Calculated properties

With ωB97M-V//ωB97X-D3(BJ), we obtain for an intermediate of the gas-phase insertion Al(CH3)3 + SiHCl → Al(SiHClCH3)(CH3)2 (singlet, with both the old and the new bonds, off the path) (remark: not checked against measurements) a ΔH(298 K) relative to separated reactants of -107.1 kJ mol⁻¹.
With hybrid DFT (HSE06), we obtain for Ta on Zr's site next to interstitial O in monoclinic ZrO2 (space group P21/c) (charge 0, spin 1/2, about C1 symmetry, nucleus: Zr with 7 O at 2.06 to 2.30 Å, 3.12 Å from the atom with the most spin) (remark: this charge is never the stable one; the isotropic part is numerically unsure by about 3 MHz; the isotropic part lacks core polarization) a smallest-magnitude principal value of the ⁹¹Zr hyperfine tensor of 6.01 MHz, a ⁹¹Zr hyperfine interaction tensor eigenvalue of second-largest magnitude of 6.32 MHz and a ⁹¹Zr principal hyperfine coupling constant of largest magnitude of 6.85 MHz.
With DFT (r2SCAN), we obtain for vanadium trialuminide (space group I4/mmm) (D022 structure, shear on the (010) plane in the [100] direction, remaining stresses relaxed to zero) a shortest V–Al bond length at peak stress among bonds present in the unstrained crystal of 2.46 Å, a maximum V–Al bond length at peak stress (bonds as defined in the unstrained crystal) of 3.08 Å, a smallest aluminum–aluminum separation at maximum stress between atoms that were neighbours at zero strain of 2.46 Å and a length of the longest original Al–Al bond at the stress maximum of 3.08 Å.
With RPBE on PBEsol geometries, we obtain for aluminum replacing tantalum at the 71-degree mixed (1/2)⟨111⟩ dislocation in tantalum metal (space group Im-3m) (slip vector 1/2⟨111⟩ on (110), line sense along ⟨111⟩, one defect per 8.5 Å of dislocation length) (remark: the same calculation in r2SCAN missed its lab check) a binding energy to the dislocation (positive = attractive) of 0.58 eV.
Calculations on the reaction SiHF* → SiH* + F* on Ni/Si-terminated NiSi(010) (axes b < a < c) with rev-vdW-DF2 (remark: not checked against measurements) yield a ΔEr (each adsorbed species calculated separately) of -0.18 eV.
With HSE06 on r2SCAN geometries, we obtain for V-substituted β-Ga2O3 (C2/m, V on Ga sites, V/(V+Ga) = 8.33 at.%, 3.2×10²¹ cm⁻³) (periodic neutral impurity centers, 6 O in the first coordination shell, pristine r2SCAN lattice vectors, non-SOC calculation) (remark: not checked against measurements) a centre energy of the second-lowest minority-spin V d band in the conduction band relative to Ev of 7.30 eV, a bottom of the second-lowest minority-spin V d level in the conduction band above the valence band edge of 6.76 eV, a second-lowest minority-spin V-d level in the conduction band, top edge vs. VBM of 8.09 eV, an occupancy of the second-lowest spin-minority V d band inside the conduction band of 0.0 % and a V-projected weight of the second-lowest minority-spin V d level in the conduction band of 65 %.
Calculations on the reaction SiH2Cl* + H* → SiH2* + HCl(g) (elimination from an adsorbed fragment; the group's Cl leaves with the other site's H, and its Si atom bonds to that site) at an atom of a step's edge and a top atom bonded to it (Si-SiH2Cl and C-H) on stepped (000-1) surface of 4H-SiC (bilayer step height), all other surface sites capped by H (2.62 nm² supercell) with rev-vdW-DF2//r2SCAN+rVV10 (remark: not checked against measurements) yield an energy change of reaction, final state = separated products of 2.90 eV, a surface reaction energy excluding product desorption of 2.61 eV and a product desorption energy of 0.29 eV.
Calculations on the reaction Hf(CH3COO)* + Cl* + CH3COOH(g) → Hf(CH3COO)2* + HCl(g) at a top Hf atom (originally bonded to 4 O and 3 Cl) on HfO2(-111) (monoclinic, chlorinated surface, 9.2 Cl/nm²) (1.31 nm² supercell) with HSE06-D3(BJ)//r2SCAN+rVV10 (remark: not checked against measurements; includes the strain of a crowded layer; may include a rearrangement of the surface) yield a ΔE of ligand uptake of -0.56 eV.
With rev-vdW-DF2, we obtain for a heterostructure of monolayer ZrS2 on polar monolayer CuGaP2Se6 (polar layer strained into a √3×√3 on 1×1 coincidence cell at 30° rotation, with both its copper side and its dipole facing ZrS2) (remark: not checked against measurements) an electrostatic potential difference (top vacuum minus bottom vacuum) of 0.105 V.
Calculations on thermal atomic layer deposition of nickel on Ni(111) from cyclopentadienylnickel nitrosyl and then N2H4 (doses: 10 Pa for 2 s then 100 Pa for 10 s, with 5 s purges) with a mean-field microkinetic model on rev-vdW-DF2 (worse than guessing on published processes) (remark: this model missed its lab check; may miss an oxide, with no Hubbard U; the model has no sink for the precursor's carbon, so any that stays limits growth; saturation is unsure, as dense layers rebuild the surface; no growth of Ni, with solid C favoured; that may be false, as this functional puts deposition too far uphill) yield a net Ni loading per cycle at T = 100 °C of 0.0066 atoms/nm² and a net Ni loading per cycle at T = 200 °C of 0.00 atoms/nm².
With RPBE on r2SCAN geometries, we obtain for a recoiling B atom in BN (space group F-43m) (bonded to 4 N, 184-atom cell at 0 K, kicked along [-1 1 0.2], 43° from pointing at a bonded neighbour, on a line that passes 0.3 Å from the B atom 2.5 Å ahead, one trajectory after a recoil of 117 eV) (remark: not checked against measurements) a highest potential energy of any trajectory frame, referenced to the ideal crystal of 83.82 eV.
With r2SCAN with HSE06 band edges, we obtain for Mn_Ba in rhombohedral barium titanium oxide (under the most favourable growth conditions for the dopant, Δμ_Mn = -1.58 eV and Δμ_Ba = -4.31 eV relative to the elemental phases) (remark: not converged with the cell's size; not checked against measurements) a formation energy at the VBM for charge state +3 of -2.32 eV.
With LAK on r2SCAN geometries, we obtain for GaN (P63mc) at a doping level of 1.2×10²¹ cm⁻³ (2.78% substitution of N by Cl) (neutral dopants arranged periodically, fixed undoped r2SCAN cell, without spin-orbit interaction) (remark: the same calculation in HSE06 missed its lab check) a Drude effective mass in the c direction of the dopant-free host with the same number of electrons in rigid bands of 0.554 mₑ and an optical effective mass perpendicular to the c axis (undoped host, rigid bands, same electron concentration) of 0.618 mₑ.
With ωB97M-V/C-PCM//B3LYP-D4, we obtain for the aqueous cleavage of the Si-N bond of Si(OPO(OH)2)(OH)2-NHSiH3 (a cluster model of nitride in phosphoric acid) by F⁻ with NH4⁺ (3 additional explicit water molecules, 1 M preassociated etchant, associative pathway) (remark: this method missed its lab check; a deeper minimum may come first, from which it would be higher; ωB97M-V's Si-N barriers are far below those from measured etch rates) a Δ‡G at 25 °C (greatest increase from the reactants or any preceding local minimum) of 46.3 kJ mol⁻¹ and a log10(k_Eyring/s⁻¹) per bond at 25 °C with 1 mol/L pre-associated etchant of 4.7.
Calculations on a Cl atom (bonded to B; accepting 2 H bonds from N; one of 3 alike) of intact adsorbed BCl3 on β-Si3N4 (10-10) with surface densities of 4.5 nm⁻² for NH2 and 4.5 nm⁻² for NH (coverage = 0.76/nm2) with PBEsol ΔSCF on r2SCAN+rVV10 geometries (remark: not checked against measurements) yield a chemical shift ΔEb of the chlorine 2p3/2 binding energy relative to chlorine bonded to boron in BCl3 vapour of -3.22 eV.
Calculations on interstitial O near the interface of amorphous HfO2 on amorphous SiO2 (5.3 Å into the amorphous HfO2 from interface 1, bonded to 2 O at charge +2, bonded to 3 Hf at charge -2) with DFT (r2SCAN) (remark: one site in one model; a metastable level in HSE06; the glass itself may hold the carrier; the defect moves or rebonds away from this site; the same calculation in HSE06 missed its lab check) yield a thermodynamic transition level ε(-1/-2) relative to the valence band maximum of amorphous HfO2 of 0.60 eV.
With PBEsol ΔSCF on r2SCAN geometries, we obtain for Ca_Ga-P_N in gallium(III) nitride (charge +1, atom: P with 1 N at 1.82 Å, 3 Ga at 2.16 to 2.28 Å and 1 Ca at 2.64 Å, part of the defect) (remark: such values missed their lab check, which had only other elements) a P 2p BE shift referenced to the phosphorus-on-gallium defect with charge +2 of -3.88 eV.
Calculations on Mg_Al-N_O in α-aluminium oxide (space group R-3c) (ground-state configuration in each charge state) with DD-r2SCAN (remark: the supercell may bias an open shell's anisotropy; not checked against measurements) yield a change in formation energy per unit tensile biaxial strain in the (001) plane for charge state -1 with the Fermi level at the valence band maximum of -287 meV/%, a strain sensitivity of the defect formation energy under [100] uniaxial tensile stress, signed minimum over orientations (q = -1, Fermi level at VBM) of -113 meV/% and a formation energy change per unit tensile strain under [100] uniaxial stress, highest value over orientations, q = -1, EF at the valence band maximum of -91 meV/%.
Calculations on CH2CHCH2-precovered Ir(111) (2.9 CH2CHCH2 per nm²) with adsorbed HCHO (supercell area of 1.03 nm²) with r2SCAN+rVV10//rev-vdW-DF2 (remark: the same calculation in rev-vdW-DF2 missed its lab check on clean surfaces) yield an adsorption energy, with more negative values meaning stronger binding of -1.30 eV.
Calculations on the dissociation of adsorbed Al(CH3)2F into adsorbed Al(CH3)2 and F on Rh(100) with r2SCAN+rVV10//rev-vdW-DF2 (remark: the same calculation in rev-vdW-DF2 missed its lab check; only an estimate, as no saddle converged; a reactant or product has no intact minimum) yield an apparent activation energy relative to the gas-phase reactant of -0.67 eV.
Calculations on Zr-site co-substituted BaZrO3 perovskite (1 In + 1 Nb, 8-f.u. cell) (lowest-energy arrangement found, stress-free relaxation, SG P-1, pseudocubic axes chosen so a ≤ b ≤ c, single domain at 0 K with strain fixed) with DFT (LDA) (remark: the same calculation in r2SCAN+rVV10 missed its lab check; its symmetry isn't settled) yield a smallest principal static dielectric constant εs,min of 45.5, a middle eigenvalue of the static dielectric tensor of 57.3 and a largest principal static dielectric constant of 62.5.
Calculations on an H on metal at interstitial H (charge -1) in amorphous GaZnO_x (Ga/Zn = 5/1) with HSE06 on r2SCAN geometries (remark: such values missed their lab check, which had only other elements; a learned potential made the glass; some sites include a lasting rearrangement of the glass; most sites probably have a lower form) yield a mean magnitude of the ²H quadrupolar coupling constant C_Q over 32 sites of 0.075 MHz, a minimum magnitude of the ²H quadrupolar coupling constant C_Q over 32 sites of 0.040 MHz, a maximum magnitude of the ²H quadrupolar coupling constant C_Q over 32 sites of 0.128 MHz, a standard deviation (1σ) of the magnitude of the ²H quadrupolar coupling constant C_Q over 32 sites of 0.019 MHz, a ²H NQCC magnitude abs(C_Q), averaged over the 9 sites where it is bonded to 1 Ga of 0.077 MHz and a ²H NQCC magnitude abs(C_Q), averaged over the 9 sites where it is bonded to 2 Ga of 0.082 MHz.
With rev-vdW-DF2, we obtain for the reaction H2* → 2 H* on Al-terminated RuAl(100) precovered with 3.7 N(CH3)2 per nm² (1.07 nm² cell) (remark: this method missed its lab check on clean surfaces' barriers; the layer rearranges into a lower form than its reference; the layer has a lower arrangement that the search missed; counts from the reactant's rearranged layer) a barrier height from the adsorbed reactant to the transition state of 0.92 eV.
With B2GP-PLYP-D3(BJ)//ωB97X-D3(BJ), we obtain for the gas-phase dissociative ionization e⁻ + V(vinyl)4 → V(vinyl)3⁺ (rearranged) + C2H3 + 2 e⁻ (remark: not checked against measurements) a thermochemical threshold at 0 K of 8.65 eV.
Calculations on a Ga atom (bonded to 3 N at 1.94 to 1.98 Å; 1.9 Å from the defect's centre; 4.0 Å into the Al0.25Ga0.75N from the interface at the N face (000-1) of Al0.25Ga0.75N) at an N vacancy (charge +1; 3.3 Å into the Al0.25Ga0.75N from the interface at the N face (000-1) of Al0.25Ga0.75N) in a stack of Si3N4/Al0.25Ga0.75N (polar faces) with PBEsol ΔSCF on HSE06 geometries (remark: atoms' shifts narrowly missed their lab check; one small model of the interface) yield a Ga 2p core-level shift relative to the same atom in the defect-free structure of 0.37 eV, a Ga 2p initial-state shift referenced to the same atom without the defect of 0.81 eV and a Ga 2p chemical shift due to final-state effects, relative to the same atom in the defect-free system of -0.44 eV.
Calculations on interstitial helium atom at a 90° Shockley partial dislocation in germanium (space group Fd-3m) (Burgers vector 1/6⟨112⟩, line along ⟨110⟩, glide plane (111), core structure: glide set, with the single-period reconstruction, one defect per 16.1 Å of line) with DFT (r2SCAN) yield a dNN(He) at the dislocation core, q = 0 of 2.60 Å, a Loewdin partial charge of the helium atom at the dislocation core, for overall defect charge 0 of 0.04 e, a distance of the lowest-energy site from the dislocation core centre, charge state 0 of 1.0 Å and a Voronoi excess volume, before segregation, of its most favourable core site at charge 0 of 2.7 %.
Calculations on gaseous ZnMePh (name: methyl(phenyl)zinc) with binary-encounter-Bethe (BEB) theory on Hartree-Fock orbitals with an ωB97M-V threshold (remark: this method missed its lab check) yield a σ_max (total electron-impact ionization) of 18.4 Å².
With DFT (r2SCAN), we obtain for a Zn atom (with a share of the trapped electrons; neighbours O at 1.94 and 2.05 Å; H at 1.69 Å; nearest metal Ga at 2.46 Å; 1.45 Å from the defect) at an O vacancy with one H 2.2 Å away (charge -1; as H on metal; the missing O was bonded to 1 In, 1 Ga and 2 Zn; the metals nearest to the vacant site are Zn at 1.4 Å, Ga at 1.5 Å, Zn at 2.0 Å, In at 2.4 Å and Zn at 3.4 Å) in amorphous In-Ga-Zn-O (In:Ga:Zn = 4:2:3) (remark: a learned potential made the glass; it may ionize in a larger cell; metals trap two of the electrons, and in HSE06 such forms are almost never as stable as charge +1) a gain ΔNs in sphere-integrated s-state occupation, referenced to the same atom in the defect-free system of 0.06.
With binary-encounter-Bethe (BEB) theory on G0W0 levels//ωB97X-D3(BJ), we obtain for gaseous SnOI2 (name: diiodooxotin) (remark: not checked against measurements) a peak position of the electron-impact ionization cross section of 60 eV.
Calculations on an O atom (neighbours Ga at 1.85 Å (which has 3 O), Zn at 2.00 Å (4 O), Zn at 2.02 Å (4 O), Zn at 2.30 Å (4 O); 2.56 Å from the defect) at an O vacancy holding one H (charge +1; as H on metal; the missing O was bonded to 1 Ga and 3 Zn; nearest metals Ga at 1.7 Å, Zn at 2.0 Å, Zn at 2.3 Å, Zn at 2.4 Å and Zn at 3.4 Å) in amorphous GaZnO_x (Ga/Zn = 1/5) with DFT (r2SCAN) (remark: not checked against measurements; a learned potential made the glass; without the cell's charged background, about 0.2 eV higher per unit of positive charge; with the core hole its sign may differ) yield an initial-state O 1s core-level binding energy shift relative to the O average in the defect-free film of 0.56 eV and an initial-state ΔBE(O 1s) vs. the same atom without the defect of 0.92 eV.
With r2SCAN+rVV10, we obtain for monoclinic HfO2 (P21/c) with compensating vacancies on 1.56% of the O sites and 6.25 cat.% Y successively filling adjacent cation planes perpendicular to the b axis of the polar phase (relaxed lattice, Hf30Y2O63 simulation cell) a Q_Bader(O), mean of -1.37 e.
With RPBE, we obtain for an intact Al-O bond near the interface of amorphous Al2O3 on single-layer WSe2 (1.8 Å into the amorphous Al2O3 from interface 1, total charge 0, reaction: among the atoms of Al-O + H2, a step that breaks Al-O and H-H and forms Al-H, Al-O and O-H) (remark: one path at one site in one model; a more direct path may be much lower; not checked against measurements) a forward activation energy of 1.23 eV and a barrier height for the reverse reaction of 0.82 eV.